* intermetallic Ca₃Ni₇Zn₂ (#12), substitutional indium impurity at the zinc site, 1 in 6: SevenNet-0 (machine-learned potential) substitutional energy 0.41 eV